First-principles data

## monoclinic InCuAu3 [P21/c], (001) slab, 8.3 Å film
r²SCAN results
electron work function: 4.52 eV